Computed values

When a (0001) slab of V4Mo (about 9 Å thick ({111} on the underlying cubic axes), with Nb for the outermost V) is calculated with HSEsol, the calculated Eg is 0.00 eV. We ran DFT (PBEsol) on Y2Pt2In3 (space group C2/m) (remark: without LO-TO splitting) and found that its maximum zone-center phonon frequency (no LO-TO splitting) is 171 1/cm.